Y3Zn2 (P4/mmm)
functional: r²SCAN
ε″ (interband, 0.5 eV): 57
ε″ (interband, 0.75 eV): 29
ε″ (interband, 1 eV): 23
ε″ (interband, 1.25 eV): 21
ε″ (interband, 1.5 eV): 19
ε″ (interband, 2 eV): 15